According to HSE06+D3(BJ), a neutral Te-on-Se antisite defect (site 2 of 3) in Ga8TeSe3S4 in #6 (32-atom cell) has a computed widest DOS gap near the Fermi level EF of 1.837 eV and a computed HOMO-LUMO gap of 1.837 eV.